Calculated properties

Within PBEsol, AgBaSiGe2 (space group I4mm) is found to have a bulk modulus of 70 GPa.

AlIn3P3Sb (space group R3m) was studied in PBEsol, where its bulk modulus equals 63 GPa.

inverse Heusler CoFe2Ge was studied in PBEsol, where its bulk modulus equals 226 GPa.

Within HISS, Ir2BaAs2 (space group I4/mmm) is found to have a bulk modulus of 101 GPa.